Calculated properties

At the HSE06 level, Cl4LiPd (P2_1/c, No. 14) shows a computed lowest direct bandgap of 2.00 eV.